Computed values

Crystal; Symmetry; Method; Bulk modulus [GPa]
trigonal Ta3Zr2CrN6; P3m1, trigonal; PET-OMat-S (machine-learned potential); 256
Fe2Co3Ni3; Pmmm; SevenNet-0 (machine-learned potential); 155